Calculated properties

## a single W adatom on Ta(110) with Cr in a quarter of its top layer
GGA-PBEsol results
remark: the added element's arrangement is assumed
distance to the nearest Cr atom (at its lowest site): 2.20 Å
height above the clean surface's outermost atom (at its lowest site): 1.50 Å
Bader charge (at its lowest site): -0.52 e
magnitude of its Hirshfeld spin moment (at its lowest site): 0.01 μB